First-principles data

Si: silicon with 1 C and 2 Si added, in charge state +2, structure 942ce4 by PBEsol -> ΔE vs. initial structure 0.22 eV